Computed values

W2S2TeSe [Imm2] was studied in HSE06+D3(BJ) (remark: doubtful: it includes the strain energy of another functional's geometry), where its ΔH_mix relative to WSSe (P-6m2) and WSTe (P-6m2) equals 0.449 meV atom⁻¹.